Simulation summary

| compound | case | functional | remark | result |
|---|---|---|---|---|
| dissociation of adsorbed CH$_3$C(CH$_3$)OH into adsorbed CH$_3$C(CH$_2$)OH and H on Ni(111) | - | optB88-vdW//rev-vdW-DF2 | not checked against measurements | surface reaction energy ΔE, each adsorbate in its own cell -0.24 eV |
| adsorbed MoO$_2$Cl$_2$ + adsorbed H → adsorbed MoO$_2$Cl + adsorbed HCl on Si-terminated Mo$_3$Si(110) | - | r2SCAN+rVV10//rev-vdW-DF2 | this method puts whole depositions too far uphill | surface reaction energy ΔE, each adsorbate in its own cell 0.75 eV |
| amorphous SiO$_2$ film surface with an areal OH density of 4.1/nm² | reaction [CHO2]* + Mo(CO)6 → [CHO2]Mo(CO)5* + CO at a full inhibitor layer of HCOOH (bound by HCOOH + OH* → CHO2* + H2O; 4.1 per nm²), less one molecule per cell,, slab cell with a surface area of 1.45 nm² | r2SCAN+rVV10 | not checked against measurements; one patch of a glass that a learned potential made; the slab has a lower form | energy of the adsorbed products relative to the separated reactants 0.11 eV; reaction energy from the separated reactants to the separated products 0.26 eV |
| TiN(100) (clean surface) | reaction BuPO3H2 → O2P(OH)Bu* + H* (by O-H scission, with the H going to the surface's N; BuPO3H2 = butylphosphonic acid), slab cell with a surface area of 1.16 nm² | optB88-vdW//r2SCAN+rVV10 | not checked against measurements | energy of the adsorbed products relative to the separated reactants -2.50 eV |